First-principles data

r2SCAN gives Pb2MgSe3 (Immm, no. 71) (+1% isotropic strain within the (001) plane) a m_h* (harmonic average over directions) of 0.223 m₀, an E(ε) − E(0) of 1.608 meV/atom and a mean biaxial stress (tension positive) of 0.990 GPa. r2SCAN+D4 predicts that C17H22B10 (P-1, no. 2) (remark: doubtful: the cell isn't fully relaxed) has a m_h* (harmonic average over directions) of 5.786 m₀. r2SCAN predicts that RaSr4O5 (C2/m, no. 12) has a m_h* (harmonic average over directions) of 1.962 m₀. r2SCAN gives CdGePAs (P1, no. 1) a m_h* (harmonic average over directions) of 0.112 m₀ and a relative energy E_rel (reference: Cc ordering) of 2.894 meV/atom. WC gives AgHF2 (P63/mmc, no. 194) (+1.6% isotropic strain within the (0001) plane) a m_h* (harmonic average over directions) of 4.801 m₀. GFN1-xTB (tight binding) predicts that B6As5Sb (Cm, no. 8) (+2% (001) biaxial strain, out-of-plane dimension fixed) has a m_h* (harmonic average over directions) of 0.217 m₀, an E(ε) − E(0) of 11.87 meV/atom and a mean biaxial stress (tension positive) of 6.655 GPa. LMBJ gives Na2InGaTe4 (Amm2, no. 38) (remark: doubtful) a m_h* (harmonic average over directions) of 1.227 m₀. PBEsol predicts that KRb5Ag2Br4 (C2/m, no. 12) (ε_[100] = -0.75%, uniaxial) (remark: doubtful) has a m_h* (harmonic average over directions) of 1.473 m₀.